Calculated properties

Compound & Space group & Method & Remark & Energy of mixing from Pb2SeTe and Pb2STe in the R-3m structure [meV/atom] \\
\hline
rhombohedral Pb8 S3 Se1 Te4 & R-3m, rhombohedral & r²SCAN+rVV10 & doubtful: it includes the strain energy of another functional's geometry & 1.989 \\